Computed values

With r2SCAN + spin-orbit coupling, we obtain for Ti$_{2}$Mn$_{3}$Al in P6$_{3}$/mmc a m$_{orb}$(Mn) for M ∥ [110] of 0.008 μB and an orbital moment per Mn atom (M ∥ c) of 0.008 μB.

With HSE06+D3, we obtain for delafossite CuFeO$_{2}$ a computed lowest direct bandgap of 1.82 eV.